## Ir(111) with an adatom, added Ir atom (originally bonded to 3 Ir) carrying 2 Cl and 2 PMe3, 1.59 nm² surface cell
r²SCAN+rVV10 results
remark: a state may be metastable
Bader charge on Ir: 0.24 e
total Bader charge of the ligands: -0.10 e
Δz of the Ir atom (positive outward): 0.54 Å
minimum Ir-surface bond length: 2.75 Å
residual coordination number of the Ir atom to the surface: 2